r²SCAN+U run on Bi3LuO6 in Cm finished: total magnetic moment per atom = 0.00 μB/atom
r²SCAN run on Au2Co2Ta3 in I4/mmm finished: total magnetic moment per atom = 0.00 μB/atom
r²SCANh run on Mo7OsPr4Li4O32 in P1 (remark: 4f moments left out; the magnetic order is undecided) finished: total magnetic moment per atom = 0.04 μB/atom
r²SCAN run on SrBaSi3O8 in P2_1/c finished: total magnetic moment per atom = 0.00 μB/atom